Formula	Space group	System	Theory	Remark	Result
SnHf₂S₃Se₃	P3m1, trigonal	(0001) biaxial strain, ε = -1.5%	r²SCAN+D3(BJ)	-	strain energy 5.505 meV per atom; average in-plane stress (tensile positive) -2.513 GPa
L21 AlFe₂Ta	-	(110) biaxial strain, ε = +1.6%	EAM (force field)	-	strain energy 4.220 meV per atom; average in-plane stress (tensile positive) 2.945 GPa
wurtzite aluminum nitride	P6₃mc, hexagonal	-3.6% biaxial strain in (10-10), no Poisson relaxation	MEAM (force field)	-	strain energy 47.85 meV per atom; average in-plane stress (tensile positive) -21.97 GPa
BaNiO3	P63mc	+2% biaxial strain in the (0001) plane, other dimensions held	r2SCAN	doubtful	strain energy 7.350 meV per atom; average in-plane stress (tensile positive) 4.231 GPa
Ba2ZrPbO6	Fm-3m	-0.5% uniaxial strain along [111]	PET-MAD-S 1.6 (machine-learned potential)	-	strain energy 0.243 meV per atom; tension-positive uniaxial stress -1.003 GPa
SnAl₂ZnO₆	P-3m1, trigonal	+2.4% biaxial strain in (0001), no Poisson relaxation	MACE-MPA-0+D3(BJ) (machine-learned potential)	-	strain energy 15.31 meV per atom; average in-plane stress (tensile positive) 8.637 GPa
InGa3P3Sb	P3m1	+0.8% biaxial strain in the (11-20) plane	HSEsol+SOC	-	strain energy 1.545 meV per atom; average in-plane stress (tensile positive) 1.321 GPa
chalcopyrite cadmium silicon arsenide	-	applied [110]–[001] shear of +3%	MACE-MPA-0 (machine-learned potential)	-	strain energy 2.286 meV per atom; shear stress τ 0.982 GPa
tetragonal barium peroxide	I4/mmm, tetragonal	-0.75% [001] uniaxial strain	MACE-MPA-0 (machine-learned potential)	-	strain energy 0.402 meV per atom; tension-positive uniaxial stress -1.008 GPa
titanium monofluoride	R-3m, rhombohedral	+2% biaxial strain in (0001), no Poisson relaxation	rVV10	-	strain energy 8.186 meV per atom; average in-plane stress (tensile positive) 4.794 GPa
La₄Ba₂SO₇	R3m, rhombohedral	(0001) biaxial strain, ε = +3%	GAM	-	strain energy 14.54 meV per atom; average in-plane stress (tensile positive) 3.797 GPa
Ba₄SeTe₃	Pmmm, orthorhombic	(001) biaxial strain, ε = -2.4%	PBEsol	-	strain energy 9.606 meV per atom; average in-plane stress (tensile positive) -1.656 GPa
lead(II) oxide	Pnma, orthorhombic	(100) biaxial strain, ε = -2%	rVV10	-	strain energy 3.095 meV per atom; average in-plane stress (tensile positive) -1.296 GPa
rock-salt CaO	Fm-3m	-3% biaxial strain in the (111) plane	PET-OMAD-S (machine-learned potential)	-	strain energy 18.75 meV per atom; average in-plane stress (tensile positive) -7.725 GPa
Zn₂KBO₃Cl₂	R32, rhombohedral	(0001) biaxial strain, ε = +1.5%	r2SCAN	-	strain energy 3.173 meV per atom; average in-plane stress (tensile positive) 1.647 GPa
YLiCl₄	C2/m, monoclinic	+1% [010] uniaxial strain	r²SCAN+D3(BJ)-ATM	-	strain energy 0.388 meV per atom; tension-positive uniaxial stress 0.494 GPa